{"compound": "OH⁻-mediated Ge–O cleavage of Ge(OH)2F-OSiH3, a cluster model of oxidized SiGe, in aqueous solution", "system": "extra explicit waters: 3, etchant: 1 M, mechanism: associative", "method": "PBE0-D3(BJ)/SMD//B3LYP-D4", "remark": "this method missed its lab check", "Gibbs energy change ΔG for forming the prereaction complex from the separated reactants at 25 °C [kJ/mol]": -24.7, "ΔG‡(TS1) relative to separated reactants (Ge–O formation + 2 H transfers, 25 °C) [kJ/mol]": 4.6, "Gibbs free energy change for forming the intermediate adduct from the separated reactants at 25 °C [kJ/mol]": -55.9, "free energy of the second transition state (Ge–O bond breaking) relative to the isolated reactants at 25 °C [kJ/mol]": -12.0, "G(product complex) − G(separated reactants) at 25 °C [kJ/mol]": -43.1}